First-principles data

TASK run on B1 Ba1 Ga1 O4 [Pnma], at the lattice parameters of PbGaBO4 finished: conduction-band effective mass = 0.67 m₀
r2SCAN+D3(BJ) run on C20H10N2 [P-1], 4 GPa finished: wavenumber of the lowest-lying optical phonon at the Brillouin zone centre (negative if imaginary) = 62.35 cm^-1
PBEsol run on BZO [I4/mcm], +4.5% shear deformation between [100] and [001] finished: ⟨dNN⟩ = 2.237 angstrom, minimum distance from Ba to its nearest neighbors = 2.801 angstrom, maximum first-shell Ba–neighbour separation r_max = 3.209 angstrom
r2SCAN+rVV10 run on Si1 Ti1 Zr1 [P4/nmm] (remark: doubtful: it includes the strain energy of another functional's geometry) finished: heat of formation = -0.5 eV/atom
PET-OMat-S (machine-learned potential) run on Cu1 Mg1 Sn2 [Cmcm] finished: compression modulus = 53 GPa
PBEsol run on K1 Sb1 Sr1 [P63/mmc] finished: unit-cell parameter a = 5.779 angstrom, c-axis lattice parameter = 7.083 angstrom, crystal density = 4.028 g/cm^3, ⟨dNN⟩ = 3.405 angstrom
HISS run on Nb8 Ta1 Zr3 [R3m] finished: calculated band-gap energy = 0.0 eV
MACE-MPA-0 (machine-learned potential) run on Al6 Nb1 Rh2 [Fmmm] finished: wavenumber of the lowest-lying optical phonon at the Brillouin zone centre (negative if imaginary) = 73.05 cm^-1